Simulation summary

crystal, symmetry, system, functional, remark, result
NbW, Cmmm, -, DFT (PBE), -, N(E) within ~0.2 eV of EF 0.586 states/eV per atom; mean carrier speed at the Fermi energy 7.819 10⁵ m/s
Co1 Ni1 Si4 (11-20), No. 166, d_slab = 5.7 Å, DFT (PBEsol), doubtful, N(E) within ~0.2 eV of EF 0.577 states/eV per atom
HfTa2C3, I4/mmm, "(001) surface, 20.2 Å film", r2SCAN+SOC, -, N(E) within ~0.2 eV of EF 0.312 states/eV per atom
Ni2 Sc2 Sn1 (100), No. 127, d_slab = 3.5 Å, DFT (r2SCAN), -, N(E) within ~0.2 eV of EF 0.549 states/eV per atom
Ge1 Pd2 Si1, No. 31, -, revPBE, -, N(E) within ~0.2 eV of EF 0.264 states/eV per atom
PtNiAl2, Pmn21, -, DFT (PBE), -, N(E) within ~0.2 eV of EF 0.355 states/eV per atom
Ge2 Si2 Ta1 Ti1 (110), No. 22, d_slab = 8.5 Å, DFT (r2SCAN), -, N(E) within ~0.2 eV of EF 0.563 states/eV per atom
Mo, -, "(110) surface slab, thickness ≈ 9 Å", DFT (PBE), -, N(E) within ~0.2 eV of EF 0.981 states/eV per atom
As1 In1 Pt2 (100), No. 31, d_slab = 7.4 Å, DFT (PBE), -, N(E) within ~0.2 eV of EF 0.380 states/eV per atom
Ni1 Th1, -, "(100) surface slab, thickness ≈ 14 Å", DFT (r2SCAN), -, N(E) within ~0.2 eV of EF 0.861 states/eV per atom
rock salt ZrC (001), No. 225, d_slab = 7.1 Å, DFT (PBE), -, N(E) within ~0.2 eV of EF 0.183 states/eV per atom
C1 Cl1 La2 (11-20), No. 166, d_slab = 7.6 Å, DFT (PBE), -, N(E) within ~0.2 eV of EF 0.710 states/eV per atom
full-Heusler VMn2Al (110), -, d_slab = 4.1 Å, DFT (r2SCAN), doubtful, N(E) within ~0.2 eV of EF 0.828 states/eV per atom; degree of spin polarisation around EF -38.72 %; max. atomic spin moment ms 3.415 μB
L21 MnNi2Al (110), -, d_slab = 8.1 Å, DFT (PBEsol), -, N(E) within ~0.2 eV of EF 0.643 states/eV per atom; degree of spin polarisation around EF -19.58 %; max. atomic spin moment ms 3.474 μB
Hf1 N4 Ti3 (010), No. 12, d_slab = 4.6 Å, DFT (PBEsol), -, N(E) within ~0.2 eV of EF 0.576 states/eV per atom
FeCoB, Fmmm, "(110) surface, 5.3 Å film", DFT (PBE), -, N(E) within ~0.2 eV of EF 0.840 states/eV per atom; degree of spin polarisation around EF -46.79 %; max. atomic spin moment ms 2.907 μB
β′-CuZn (110), -, d_slab = 10.3 Å, DFT (PBE), doubtful, N(E) within ~0.2 eV of EF 0.325 states/eV per atom
Mo1 N1 Ta1 (100), No. 129, d_slab = 6.2 Å, DFT (PBE), -, N(E) within ~0.2 eV of EF 0.716 states/eV per atom
C6 Ti5 W1 (100), No. 12, d_slab = 12.8 Å, DFT (r2SCAN), -, N(E) within ~0.2 eV of EF 0.210 states/eV per atom
SrPtZnGa, R3m, "(11-20) surface, 10.9 Å film", r2SCAN+SOC, -, N(E) within ~0.2 eV of EF 0.521 states/eV per atom
Mn1 O1, -, "(001) surface slab, approximately 11 Å thick, with Ni on the outermost Mn sites", DFT (PBE), -, N(E) within ~0.2 eV of EF 0.712 states/eV per atom; degree of spin polarisation around EF -39.33 %
C2 Ge1 Si3 (11-20), No. 156, d_slab = 8.1 Å, DFT (PBEsol), -, N(E) within ~0.2 eV of EF 0.184 states/eV per atom
CoPdNi, I4mm, -, DFT (PBE), -, N(E) within ~0.2 eV of EF 1.041 states/eV per atom; mean carrier speed at the Fermi energy 3.161 10⁵ m/s; degree of spin polarisation around EF -69.18 %; max. atomic spin moment ms 1.819 μB
HfZrRu2Sb2, R3m, "(11-20) surface, 4.4 Å film", DFT (PBE), -, N(E) within ~0.2 eV of EF 0.904 states/eV per atom